TaCu3 in P4/mmm, tetragonal, neutral Cu vacancy (13-fold site), calculated in a cell of 32 atoms
functional: DFT-HSE06
density of states N(E) averaged over approximately EF ± 0.4 eV: 0.480 states/eV per atom

Ga3BNAs3 in P1, triclinic
functional: DFT-HSE06
density of states N(E) averaged over approximately EF ± 0.4 eV: 0.037 states/eV per atom

YPdAu4 in R3m
functional: v2-sregTM
density of states N(E) averaged over approximately EF ± 0.4 eV: 0.429 states/eV per atom

Ta2Nb3CN4 in P-6m2, hexagonal
functional: DFT (LDA)
density of states N(E) averaged over approximately EF ± 0.4 eV: 0.321 states/eV per atom

Ag5ZnIn in P4/mmm, tetragonal, Sn incorporated on the In sublattice, site fraction 1/4
functional: DFT-HSE06
density of states N(E) averaged over approximately EF ± 0.4 eV: 0.302 states/eV per atom

TaMo3S6Se2 in P-6m2
functional: HSE03
density of states N(E) averaged over approximately EF ± 0.4 eV: 0.160 states/eV per atom

TlPdF3 in Pm-3m, cubic
functional: vdW-DF3-opt2
density of states N(E) averaged over approximately EF ± 0.4 eV: 0.276 states/eV per atom

AgCu2Al2 in P4/mbm, tetragonal
functional: DFT-r2SCAN
density of states N(E) averaged over approximately EF ± 0.4 eV: 0.236 states/eV per atom